Computed values

Compound  Symmetry  Case  Theory  Remark  Result
FeMnBaAs₂  I-4m2, tetragonal  -  DFT (r2SCAN)  doubtful  DOS near EF (about ±0.4 eV) 0.629 states/eV per atom; degree of spin polarisation around EF -13.96 %
Ni₂LiSi  Fm-3m, cubic  (110) surface plane, d_slab = 7.7 Å  DFT (r2SCAN)  -  work function φ 4.04 eV
Zn₂Cd₃Mg₃Se₈  P-4, tetragonal  Sb dopant on a Cd site (Sb_Cd) (site 2 of 2), 1/6 substitution  DFT (r2SCAN)  -  cell parameter a 6.062 Å; cell length c 11.65 Å; average distance from the dopant site to its 4 nearest neighbors 2.825 Å; relative change in volume per atom 1.871 %
CaNiIn4  Cmcm  (110) surface, 12.7 Å film  DFT-LDA  doubtful: it includes the strain energy of another functional's geometry  surface energy σ 1.01 J m-2
Al₂Ge₂O₇  C2/c, monoclinic  -  DFT (PBEsol)  -  formation enthalpy -2.36 eV per atom
Mn5Co  Cmmm  -  SevenNet-l3i5 (machine-learned potential)  -  bulk modulus 308 GPa
SnZn₂Pt₉  P4/mmm, tetragonal  neutral Zn vacancy (V_Zn), 24-site supercell  hybrid DFT (HSE06)  -  DOS near EF (about ±0.4 eV) 0.569 states/eV per atom
Sc3NiGa3Ge2  P-62m  (10-10) surface, 11.4 Å film  DFT-LDA  -  DOS near EF (about ±0.2 eV) 0.351 states/eV per atom